T2-MgAl2C2 [P-3m1, #164], -3% uniaxial strain along [11-20], other dimensions held / WC / calculated bandgap energy: 1.68 eV
InBN2 [P-4m2, #115], -3% biaxial strain in the (001) plane, other dimensions held / PBE+D3 / calculated direct band gap: 0.808 eV